At the RPBE level, a N–Ta defect pair (N_{S}–Ta_{W}) in 2H-WS2 (P63/mmc) (2H polytype, at the measured lattice, charge -1, Cs symmetry, local vibrational mode: the 2nd highest of 4, mainly a stretch of Ta-N) shows a harmonic wavenumber of 590 cm-1.

At the r2SCAN+rVV10 with HSE06 band edges level, Te on S's site in 1T-HfS2 (P-3m1) (remark: a further charge may be stable) shows a highest stable charge of 1 e and a lowest stable charge of 0.00 e.

At the PBEsol ΔSCF on HSE06 geometries level, a Si atom (bonded to 2 O at 1.74 to 1.96 Å, 2 C at 1.93 to 1.99 Å and 1 Si at 2.38 Å; 1.7 Å from the defect's centre; 0.5 Å into the 4H-SiC from the interface) at a C vacancy (charge 0; 0.8 Å into the 4H-SiC from the interface) in a stack of SiO2 on (11-20)-oriented SiC (4H polytype) (remark: atoms' shifts narrowly missed their lab check; one small model of the interface; atoms move off their sites; the frozen core made Si's shifts 12% too large in test molecules) shows a core-level Si 2p binding-energy shift (relative to the mean line inside the 4H-SiC without the defect) of 0.61 eV, an initial-state part of the Si 2p shift (relative to the mean line inside the 4H-SiC without the defect) of 0.46 eV and a final-state (screening) part of the Si 2p shift (relative to the mean line inside the 4H-SiC without the defect) of 0.15 eV.

At the PBEsol on rescaled RPBE geometries level, the He interstitial (He_{i}) in Co (P63/mmc) (ferromagnetic, under 1 bar of He, if no compound forms) (remark: not checked against measurements) shows a log10 of the solubility in He atoms per host atom (100 °C) of -69.1, a log10 of the solubility in He atoms per host atom (400 °C) of -40.9 and a log10 of the solubility in He atoms per host atom (800 °C) of -27.7.

According to r2SCAN molecular dynamics, one impact of a neutral 25 eV H atom on NH2- and NH-containing a-Si3N4 in a rearranged atomic configuration (incident along the normal, on a line that passes 1.12 Å from N 4.2 Å below the top and 0.41 Å from Si 5.2 Å below the top, slab at 0 K, depths below the host's highest atom, negative above it) (remark: the slab is thin for this impact; one trajectory, not a mean; a learned potential made the glass) has a depth of the projectile (at 33.6 fs) of 11.62 Å.

At the r2SCAN-D4//ωB97X-D3(BJ) level, the gas-phase abstraction Si(CH3)4 + NH2 → Si(CH2)(CH3)3 + NH3 (remark: the same calculation in ωB97M-V missed its lab check on activation energies) shows an activation enthalpy at 298 K (from separated reactants, doublet path) of 11.2 kJ/mol.

At the GGA-PBEsol level, boron diffusion along the (10-11)[1-210] symmetric tilt grain boundary in hexagonal close-packed ruthenium (remark: the same calculation in r2SCAN missed its lab check) shows an activation energy including any defect formation (along [1-210]) of 1.19 eV, an activation energy including any defect formation (along [10-1-2]) of 2.18 eV, an activation energy in the easiest direction minus the bulk's of -0.62 eV and an activation energy in the easiest direction minus the bulk's, plus the segregation energy of -1.17 eV.

At the r²SCAN level, an O atom (bonded to 4 In; 2.84 Å from the defect) at an O vacancy with one H 2.8 Å away (charge -1; as H on metal; the missing O was bonded to 3 In; the metals nearest to the vacant site are In at 1.6 Å, In at 1.8 Å, In at 2.3 Å, In at 3.2 Å and Ga at 3.6 Å) in amorphous indium gallium zinc oxide with an atomic ratio of In:Ga:Zn = 3:1:1 (remark: such values missed their lab check; a learned potential made the glass; it may ionize in a larger cell; metals trap two of the electrons, and in HSE06 such forms are almost never as stable as charge +1) shows a quadrupole coupling C_Q of ¹⁷O of 2.11 MHz and a field-gradient asymmetry η of 0.49.

At the r2SCAN+rVV10 level, a Si dangling bond (backed by two Si and one Ge, a centre of the Pb family) near the interface of SiO2 on strained Si0.5Ge0.5(001), lattice-matched in-plane to Si (0.9 Å into the Si0.5Ge0.5 from interface 1, total charge 0, reaction: Si• + HCl → Si-Cl + H) (remark: one path at one site in one model; not checked against measurements) shows a reaction energy from separated reactants to separated products of 0.43 eV.

At the r²SCAN level, an In atom (with a share of the trapped electrons; neighbours O at 2.16, 2.17, 2.24 and 2.31 Å; nearest metal Ga at 2.94 Å; 1.8 Å from the defect) at an O vacancy holding one H (charge -1; as H on metal; the missing O was bonded to 1 In and 2 Ga; nearest metals In at 1.8 Å, Ga at 1.8 Å, Ga at 2.4 Å, Ga at 3.2 Å and Ga at 3.3 Å) in amorphous indium gallium zinc oxide with an atomic ratio of In:Ga:Zn = 1:4:1 (remark: not checked against measurements; a learned potential made the glass; metals trap two of the electrons, and in HSE06 such forms are almost never as stable as charge +1; without the cell's charged background, about 0.2 eV higher per unit of positive charge; with the core hole its sign may differ) shows an initial-state In 1s binding-energy shift (relative to its element's mean in the defect-free film) of 0.01 eV and an initial-state In 1s binding-energy shift (relative to the same atom without the defect) of 0.05 eV.

According to r²SCAN, an Al–O defect pair (Al_{Ga}–O_{i}) in InGaZnO4 (P2/m) (Ga and Zn ordered in rows, charge -2, C1 symmetry) (remark: the structure may be metastable in r2SCAN) has a mean distance from Al to 3 O neighbours (for the defect's Al) of 1.792 Å, a bond length O-Ga (at the defect) of 1.867 Å and a net spin moment of 0 μB.

According to HSE06 ΔSCF on r2SCAN+rVV10 geometries, a C atom (in C2H6In; bonded to 3 H and In; one of 2 alike) of the adsorbed product of the step InMe3 → InMe2* + Me* on bare (10-10) facet of hexagonal wurtzite ZnO (coverage 0.75 per nm²) (remark: not checked against measurements; the product may have lower forms) has a core-level C 1s binding-energy shift (relative to C bonded to 3 H and In in gaseous InMe3) of -0.30 eV.

According to r2SCAN+rVV10, the band of the skeletal bend at N bonded to two C and Hf (mixed with the antisymmetric Hf-N stretch of N bonded to two C and Hf; rock of CH3 bonded to N; one mode per cell) at the reacting site after the step O-H* + Hf(NMe2)4 → O-Hf(NMe2)3* + HNMe2 on hydroxylated MgO(111), with 13.1 bridging OH per nm² (0.9 nm² cell) (remark: not checked against measurements; the product may have lower forms) has an infrared intensity (per cell, field normal to the surface) of 4.1 km/mol.

According to HSE06 ΔSCF on r2SCAN geometries, the Ir interstitial (Ir_{i}) in GaAs (charge -1, atom: As with 3 Ga at 2.43 Å, 2.2 Å from the defect) (remark: such values missed their lab check; one k-point can split like atoms by about 0.3 eV) has a core-level As 3d binding-energy shift (relative to the perfect crystal) of -0.78 eV.

At the RPBE on rescaled r2SCAN geometries level, one additional He atom incorporated in an amorphous WSi2 matrix (mean over cells, without zero-point energy) (remark: not checked against measurements; a most stable site has a host atom moved to another place, and a lower one may have been missed; for H in metallic glasses such barriers are mostly above the measured ones; a learned potential made the glass) shows an activation energy of diffusion of 2.47 eV.

According to r²SCAN, Zn-doped SiGe (F-43m, 6.25% of Ge sites substituted, 1.5×10²¹ cm⁻³) (ordered alloy, periodic array of neutral dopants, at the undoped r2SCAN lattice) (remark: not checked against measurements) has a mean linear lattice strain if the cell were freed of -0.032 %, a linear lattice strain per dopant density of -0.22 Å³ and a calculated change in the band gap from the dopants' lattice strain alone of -0.001 eV.